DFT results

According to optB88-vdW, Sc2MnAlC (P4/mmm) (remark: doubtful: it includes the strain energy of another functional's geometry) has an energy of mixing from Mn3AlC and Sc3AlC in the Pm-3m structure of -23.44 meV/atom.